Simulation summary

monoclinic HfO2 (P21/c), Lu on Hf's site next to Lu on Hf's site, net spin 1 μB at charge -1 and 0 μB at charge -2, in a metastable form at charge -2; HISS (remark: one charge is never the lowest (negative U); the pair isn't bound at some charges; such values missed their lab check); relaxation energy (charge -1, from the geometry of charge -2): 1.32 eV; Huang Rhys factor (charge -1, from the geometry of charge -2): 43; effective phonon energy (charge -1, along the -1/-2 configuration coordinate): 26 meV; relaxation energy (charge -2, from the geometry of charge -1): 1.42 eV; Huang Rhys factor (charge -2, from the geometry of charge -1): 44; effective phonon energy (charge -2, along the -1/-2 configuration coordinate): 28 meV
alpha-quartz silica (P3221, No. 154), Mg dopant on a Si site next to a P dopant on a Si site (MgSi–PSi), net magnetization 0 μB (q = +1), 1 μB (q = 0), metastable geometry for q = 0; HSE06 (remark: it has rearranged away from the named sites; a lower electronic state was found; such values missed their lab check); relaxation energy (charge +1, from the geometry of charge 0): 2.35 eV; relaxation energy (charge 0, from the geometry of charge +1): 5.45 eV